Computed values

Formula & Space group & System & Method & Result \\
\hline
cubic Hf$_{2}$FeCu & Fm$\bar{3}$m & neutral antisite Hf on the Fe sublattice, 32 atoms per supercell & r²SCAN & density of states within about 0.4 eV of the Fermi level 0.711 states/eV per atom; net spin moment of the cell 0.058 μB; largest spin moment on one atom 1.503 μB \\
tetragonal CoPtNiAl$_{3}$ & P4/mmm & Li at the Ni position, 1/8 substitution & MS1 & density of states within about 0.4 eV of the Fermi level 0.392 states/eV per atom \\
tetragonal Mg$_{3}$TiRh$_{4}$ & P4/mmm & - & HSE12 & density of states within about 0.4 eV of the Fermi level 0.291 states/eV per atom \\
hexagonal Ti$_{2}$Pt$_{3}$Pd$_{3}$ & P6$_{3}$/mmc & neutral antisite Pd on the Ti sublattice (site 1 of 2), 48 atoms per supercell & HSE06 & density of states within about 0.4 eV of the Fermi level 0.304 states/eV per atom \\
tetragonal SrPdZnGe$_{2}$ & I$\bar{4}$m2 & - & HSE06 & density of states within about 0.4 eV of the Fermi level 0.268 states/eV per atom \\
RhCu2Al3 & P4/mmm & Ge substituting for Al (next to 6 Al, 4 Cu and 4 Rh), 1 in 12 & PBEsol & density of states within about 0.4 eV of the Fermi level 0.343 states/eV per atom \\
hexagonal Nb$_{3}$Se$_{4}$ & P6$_{3}$/m & - & SOGGA & density of states within about 0.4 eV of the Fermi level 0.407 states/eV per atom \\
cubic Ni$_{7}$Al & Fm$\bar{3}$m & - & r²SCAN+rVV10 & density of states within about 0.4 eV of the Fermi level 0.962 states/eV per atom; spin polarisation near the Fermi level -61.06 %; largest spin moment on one atom 0.824 μB \\